Formula & Space group & System & Method & Calculated band gap E$_g$ [eV] \\
\hline
C$_2$H$_6$Zn & P2$_1$/c & under 8 GPa & mTASK & 5.47 \\
NiTa2Se6 & C2/m & at 1.5 GPa & r²SCAN+rVV10 & 0.00 \\
CoGa$_3$Ge$_2$Sc$_3$ & P$\bar{6}$2m & ε_[1$\bar{1}$00] = +1.5%, uniaxial & MS-B86bl & 0.00 \\
C$_4$Cl$_3$CoO$_4$Si & R3 & ε_[11$\bar{2}$0] = -0.75%, uniaxial & HSE06+D3 & 5.43 \\
Ge3SiC4 & P-6m2 & - & HSE06 hybrid DFT & 2.26 \\
NbSeTe & P$\bar{3}$m1 & - & rMS-RPBEl & 0.00 \\
Au$_3$Ca$_2$O$_6$Ru & C2/m & - & optPBE-vdW & 0.00 \\
AgPd$_4$Sn & F$\bar{4}$3m & using the AgCu$_4$Sn cell parameters & DFT-LDA & 0.00 \\